DFT results

## KNaCu2TeSe (P-3m1), +1.8% shear strain between [11-20] and [1-100]
GGA-PBEsol results
energy relative to the unstrained cell: 0.565 meV/atom
shear stress: 0.500 GPa

## double perovskite Sr2AlTaO6 (Fm-3m), +1.5% biaxial strain in the (110) plane
r²SCAN results
electron effective mass: 0.86 electron masses

## Sc4FePd (P4/mmm, No. 123), constrained to the Sc4FeCo lattice
BEEF-vdW results
density of states within about 0.2 eV of the Fermi level: 0.927 states/eV per atom

## TiNb3S4Se4 (P3m1)
r2SCAN+D3(BJ) results
spin polarisation near the Fermi level: -37.53 %
largest spin moment on one atom: 0.542 μB

## HfV2Se6 (C2/m, No. 12)
LDA results
remark: doubtful: it includes the strain energy of another functional's geometry
formation energy: -0.89 eV per atom

## Ag4S3 (I41/amd)
r²SCAN results
density of states within about 0.4 eV of the Fermi level: 0.389 states/eV per atom

## Sc2Ga4AlInO12 (C2, No. 5)
HSE results
calculated band gap: 4.48 eV

## MoC (P-6m2, No. 187), constrained to the VC lattice
OFR2 results
density of states within about 0.2 eV of the Fermi level: 0.192 states/eV per atom
mean Fermi velocity: 6.567 10⁵ m/s